Computed values

| Compound | Space group | Case | Functional | Remark | Result |
|---|---|---|---|---|---|
| gas-phase reaction InCl3(OH2) → InCl3 + H2O | - | - | a collision-limit estimate on PBE0-D3(BJ) | not checked against measurements | upper bound on log10(k∞/s⁻¹) at 200 °C 8.1; upper bound on log10(k∞/s⁻¹) at 300 °C 9.5; upper bound on log10(k∞/s⁻¹) at 400 °C 10.5 |
| low-density a-InGaZnO4 (ρ = 5.53 g/cm³) | - | In atom (bonded to 5 O; 3.92 Å from the defect) at an O vacancy holding one H (charge +1; as H on metal; the missing O was bonded to 1 Ga and 3 Zn; nearest metals Ga at 1.9 Å, Zn at 2.1 Å, Zn at 2.7 Å, Zn at 3.3 Å and Zn at 3.4 Å) | LAK on r2SCAN geometries | such values missed their lab check, which had only other elements; a learned potential made the glass | ¹¹⁵In NMR quadrupolar coupling parameter C_Q 315 MHz |
| Sr-doped tetragonal (P42/nmc) HfO2 with Sr on 6.25% of cation sites and compensating vacancies on 3.12% of O sites | - | -2% biaxial strain relative to the polar phase's (111) plane, lowest-energy orientation for this phase, one Hf30Sr2O62 SQS cell | DFT (LDA) | not checked against measurements; the tetragonal cell is distorted, and is tetragonal only on average | smallest pseudocubic lattice constant 5.029 Å; second-longest pseudocubic lattice parameter 5.037 Å; longest cell edge in the pseudocubic setting 5.116 Å |
| zinc-blende carborundum | - | Al incorporated on the Si sublattice, defects of charge -1, ignoring scattering from mobile carriers | r2SCAN + T-matrix and Boltzmann transport | this method missed its lab check on dopants that give free carriers; the defect's scattering is probably a little low | κ_lat(300 K) at a defect concentration of 1×10¹⁷ cm⁻³ 505 W/m-K; phononic thermal conductivity at 300 K with 1 × 10¹⁸ defects per cubic centimeter 504 W/m-K; 300 K lattice thermal conductivity at a defect density of 1E19 cm-3 496 W/m-K; κ_ph (T = 300 K, N_def = 1 × 10²⁰ cm⁻³) 440 W/m-K; κ_L at 300 K with 1 × 10²¹ defects/cm³ 296 W/m-K |
| (0001) face of wurtzite-structure ZnO after hydroxylation, carrying 5.6 OH bridges per nm² | - | O atom (in C5H7O2; bonded to C, and to Zn of the surface; one of 2 alike) of reacted acetylacetone (enol) (split into C5H7O2 (on Zn) and H (on O)), areal coverage of 0.92 per square nanometer | PBEsol ΔSCF on r2SCAN+rVV10 geometries | not checked against measurements; the slab has an unscreened polarization field; other products may be lower | core-level shift (CLS) of O 1s with respect to O bound to C in the free acetylacetone molecule -2.35 eV |
| In-Ga-Zn oxide (amorphous, 1:3:6 metal atomic ratio) | - | O atom (bonded to 2 Ga and 1 Zn at 1.81 to 2.02 Å), undefected host, quenched structure no. 1 | LAK on r2SCAN geometries | such values missed their lab check; a learned potential made the glass; the sign means little, as η is near 1 | ¹⁷O quadrupole coupling constant (C_Q) -3.83 MHz |
| monoclinic zirconium oxide | - | Ge incorporated on the Zr sublattice, charge -1, spin 1/2, about C1 symmetry, nucleus: Zr with 7 O at 2.04 to 2.28 Å, 3.65 Å from the atom with the most spin | r2SCAN on HSE06 geometries | this charge is never the stable one; the isotropic part is numerically unsure by about 3 MHz; the isotropic part lacks core polarization; in a test radical the isotropic part was over 25% off the all-electron value | ⁹¹Zr isotropic hyperfine coupling constant -6.30 MHz |
| gas-phase ion-pair formation e⁻ + Ir(C5Me5)(C2H4) → Ir(C5Me5)⁻ + C2H4⁺ + e⁻ | - | - | r2SCAN-D4//ωB97X-D3(BJ) | not checked against measurements | thermodynamic threshold (T = 0 K) 12.25 eV |
| SiO2 on strained Si0.5Ge0.5(001) lattice-matched in plane to Si | - | Si atom (bonded to 2 O at 1.67 Å, 1 B at 1.94 Å and 1 Ge at 2.42 Å; bonded to the added B; 0.5 Å into the amorphous SiO2 from the interface) at a Si dangling bond (backed by two Si and one Ge, a centre of the Pb family) with B in place of the Si (charge -1; spin moment 1 μB; 1.1 Å into the Si0.5Ge0.5 from the interface) in a stack | DFT-HSE06 | one small model of the interface; the alloy is an ordered stand-in | IAO-derived net atomic charge q(Si) in the ground state 1.19 e |
| elemental tantalum | Im-3m, cubic | interstitial B | RPBE | not checked against measurements | site energy of B relative to its most favourable site, E_f − E_f,min 0.00 eV |
| In-Ga-Zn oxide (amorphous, 3:1:2 metal atomic ratio) | - | O atom (neighbours Zn at 1.92 Å (which has 4 O), Zn at 1.92 Å (4 O), In at 2.13 Å (6 O); 2.59 Å from the defect) with the most spin in its sphere at interstitial H (charge 0; as H on metal; nearest metals Zn at 1.7 Å, Zn at 1.8 Å, Zn at 3.0 Å, In at 3.6 Å and In at 3.7 Å) | HSE06 on r2SCAN geometries | a learned potential made the glass; the structure isn't a minimum in HSE06; this form is never the stable one in HSE06 | ¹⁷O isotropic hfcc -24.0 MHz; principal value of A(¹⁷O) with the smallest magnitude 16.0 MHz; principal ¹⁷O hyperfine coupling constant of intermediate magnitude 17.0 MHz; oxygen-17 principal hyperfine parameter A of largest magnitude -106 MHz |
| amorphous SiO2 surface bearing 4.1 OH groups per nm² | - | reaction [C5H9O2]* + Ru(tmm)(CO)3 → [C5H9O2]Ru(tmm)(CO)2* + CO (Ru(tmm)(CO)3 = tricarbonyl(trimethylenemethane)ruthenium) at a full inhibitor layer of pivalic acid (bound by tBuCOOH + OH* → C5H9O2* + H2O; 2.8 per nm²), 1.45 nm² supercell, gas pressure 10 Pa | transition-state theory on optB88-vdW//r2SCAN+rVV10 | not checked against measurements; an unconfirmed saddle; one patch of a glass that a learned potential made; the slab has a lower form; with estimated vibrations | Arrhenius activation energy for reaction from the adsorbed state (250 °C) 1.99 eV; decadic logarithm of the rate coefficient in s⁻¹ for reaction out of the adsorbed state at 250 °C -7.2; base-10 logarithm of the reverse rate coefficient in s⁻¹ at 250 °C 9.3; decadic logarithm of the reaction probability per incident molecule at 250 °C -17.3 |
| cyclo-C(CH3)(NCH3)N(CH3)SiH adsorbed on Ir(111) | - | - | rev-vdW-DF2 | a bond is so stretched that an adsorbate may be little more than its pieces; some starts fell apart, so it may be short-lived | Bader charge on the adsorbate (net) 0.72 e; ΔΦ_ads at an area of 1.03 nm² per adsorbate -1.48 eV; maximum harmonic vibrational wavenumber of the adsorbate 3047 cm^-1 |
| wurtzite GaN | P63mc | interstitial H next to interstitial N, charge 0, C1 symmetry, local vibrational mode: the 3rd highest of 8, a bend or wag of H across its bond to N | PBEsol at r2SCAN's lattice | - | harmonic vibrational frequency 1091 cm^-1 |
| hafnium zirconate | Pc, monoclinic | Cr incorporated on the Hf sublattice, atomically ordered alloy, global-minimum geometry for each charge state q | DFT-r2SCAN | not checked against measurements | relaxation volume ΔV_rel of the -1 charge state, Fermi energy at the valence band edge -0.9 Å^3; trace of the relaxation volume tensor for q = -1, E_F at the CBM -3.0 Å^3 |
| hafnium metal | P6_3/mmc, hexagonal | N diffusing interstitially, approximately isotropic, value for the fastest direction | RPBE + harmonic transition-state theory on rescaled r2SCAN geometries and vibrations | the same calculation in r2SCAN missed its lab check on diffusivities | log₁₀ D (D in m²/s) at 100 °C -39.6; log₁₀ D (D in m²/s) at 400 °C -24.7; log₁₀ D (D in m²/s) at 800 °C -17.7; apparent activation energy of the diffusion coefficient at 400 °C 2.49 eV; log₁₀[D₀/(m² s⁻¹)] at 400 °C -6.0 |
| strontium-doped HfO2 in the polar Pca2_1 phase, Sr on 3.12% of cation sites with compensating V_O on 1.56% of O sites | - | (111) epitaxial film, +1% biaxial strain, alloy modeled by one Hf31SrO63 SQS | DFT (LDA) | not checked against measurements | theoretical electronic band gap (counting any defect levels) 3.64 eV |
| polar o-phase of ZrO2 (Pca2_1) with Ge substituting 6.25% of the cations and 1.56% of the O sites left vacant without charge compensation | - | fully relaxed Zr30Ge2O63 supercell, one special quasi-random structure | DFT-PBEsol | not checked against measurements | cell length a 5.271 Å; cell parameter b 5.039 Å; c lattice parameter 5.075 Å |
| Si3Ge (P-4m2) with Al on 2.08% of the Ge sites (2.5×10²⁰ cm⁻³) | - | ordered alloy, periodic array of neutral dopants, at the undoped r2SCAN lattice | DFT-r2SCAN | not checked against measurements | mean Δa/a_0 (free cell) 0.027 %; (c − c₀)/c₀ expected on cell optimisation 0.076 %; basal-plane strain upon cell relaxation 0.002 %; dopant lattice expansion coefficient β = (Δa/a)/N 1.07 Å^3; theoretical ΔE_g from dopant-induced strain only -0.002 eV |
| outward migration of atomic hydrogen at the scandium-terminated (010) surface of ScSi | - | axes c < a < b, 1.7 H atoms/nm², from its most stable site 2.15 to 4.3 Å deep to that up to 2.15 Å deep, no tunneling | r2SCAN+rVV10 + harmonic transition-state theory on rescaled rev-vdW-DF2 geometries and vibrations | not checked against measurements; run without spin, though it may be magnetic | log10 k (k in s⁻¹) at 200 °C 2.5; log10 k (k in s⁻¹) at 300 °C 4.4; log10 k (k in s⁻¹) at 400 °C 5.7 |
| the gas-phase reaction TeFCl → TeCl + F | - | - | a collision-limit estimate on ωB97M-V//PBE0-D3(BJ) | not checked against measurements; spin-orbit coupling is treated only roughly | upper bound on log10(k∞/s⁻¹) at 200 °C -21.8; upper bound on log10(k∞/s⁻¹) at 300 °C -15.2; upper bound on log10(k∞/s⁻¹) at 400 °C -10.6 |
| InAs | F-43m | slip by 1/2[1-10] on (111), in the shuffle set, with 2×10²⁰ free electrons per cm³ | PBEsol on r2SCAN geometries | not checked against measurements | unstable stacking energy, atoms relaxed only perpendicular to the fault plane 722 mJ/m² |
| dangling bond of Si3≡Si• type near the Si(001)/HfO2 interface | - | 0.7 Å into the Si from interface 2, the lower (001) face of Si against HfO2, total charge 0, reaction: Si• + H2 → Si-H + H | r2SCAN+rVV10 | one path at one site in one model; the released atom ends up bonded, not free; the same calculation in HSE06 missed its lab check | IS energy referenced to the separated reactants, neutral dangling bond and gas-phase H2 -0.12 eV; saddle-point energy relative to the neutral dangling bond and H2 at infinite separation 0.79 eV; E_FS relative to neutral DB + H2(g) -0.16 eV; reaction energy for infinitely separated reactants and products 1.20 eV |
| an isolated pair of neutral B and Sc atoms | - | lowest electronic state found, spin-unrestricted | scalar-relativistic r2SCAN | - | net number of unpaired electrons at 1.4 Å 0.00; net number of unpaired electrons at 1.5 Å 0.00; net number of unpaired electrons at 1.6 Å 0.00; net number of unpaired electrons at 1.8 Å 4 |
| amorphous In-Zn-O with In:Zn = 1:3 | - | Zn atom (bonded to 4 O; 2.65 Å from the defect) at interstitial H (charge -1; as H on metal; nearest metals Zn at 1.7 Å, Zn at 1.7 Å, Zn at 2.6 Å, Zn at 2.6 Å and Zn at 2.7 Å) | LAK on r2SCAN geometries | such values missed their lab check; a learned potential made the glass; usually not the lowest form at this charge | QCC C_Q for Zn-67 28.2 MHz |
| an isolated pair of neutral He and La atoms | - | lowest electronic state found, spin-unrestricted | scalar-relativistic PBE0 | unlike r2SCAN's | net number of unpaired electrons at 3 Å 1; net number of unpaired electrons at 3.25 Å 1 |
| Si-N bond-breaking reaction in wet etching of silicon nitride by aqueous F⁻ (cluster model Si(NH2)2F-NHSiH3) | - | 6 extra explicit H2O, [etchant] = 1 M, associative pathway | ωB97M-V/C-PCM//B3LYP-D4 | this method missed its lab check; in ωB97M-V/SMD it lies below a neighboring minimum, so is no barrier from that side | Gibbs energy of the sixth transition state relative to the separated reactants (H transfer, 25 °C) 13.7 kJ/mol; Gibbs energy of the seventh transition state relative to the separated reactants (H transfer, 25 °C) 41.6 kJ/mol; Gibbs energy of the ninth transition state relative to the separated reactants (Si-N breaks, 25 °C) 42.3 kJ/mol |
| SiH3F adsorbed on Si-terminated Mo3Si(110) | - | - | detailed balance with unit sticking on optB88-vdW//rev-vdW-DF2 | the same calculation in rev-vdW-DF2 missed its lab check on binding energies | log10 of the rate constant for desorption in s⁻¹ at 200 °C 2.3; log10 of the rate constant for desorption in s⁻¹ at 300 °C 4.8; log10 of the rate constant for desorption in s⁻¹ at 400 °C 6.6 |
| an isolated pair of neutral Ge and Bi atoms | - | lowest electronic state found, relative to the separate atoms | scalar-relativistic LDA | not checked against measurements | interatomic potential at 0.35 Å 9148.4 eV; interatomic potential at 0.4 Å 6320.5 eV; interatomic potential at 0.45 Å 4469.1 eV; interatomic potential at 0.5 Å 3188.6 eV; interatomic potential at 0.6 Å 1698.8 eV; interatomic potential at 0.7 Å 976.7 eV |
| In-Ga-Zn oxide (amorphous, 5:1:3 metal atomic ratio) | - | In atom (bonded to 5 O at 2.06 to 2.53 Å), undefected host, quenched structure no. 2 | r2SCAN with semicore states | such values missed their lab check, which had only other elements; a learned potential made the glass | ¹¹⁵In NMR quadrupolar coupling parameter C_Q 301 MHz |
| gas-phase dissociation MoO(OMe)2 → Mo(OMe)2 + O | - | - | ωB97M-V//ωB97X-D3(BJ) | not checked against measurements; a ground state's spin is unsure | BDE(0 K) 6.65 eV |
| Mg at the Σ3 (112)[1-10] CTB in BCC Mo | - | substitutional solute on the Mo site, 1.37 atoms nm⁻² | PBEsol + Landauer transport | the same calculation in r2SCAN missed its lab check on pure metals' clean boundaries; the solute hardly binds there; the solute's site lies off the boundary plane; may not be converged | additional specific resistance due to the solute 0.081 fΩ m²; specific resistance (resistance × area) 0.730 fΩ m²; average reflection probability R 47.5 %; Landauer conductance divided by cross-sectional area 0.6513 ×10¹⁵ S/m² |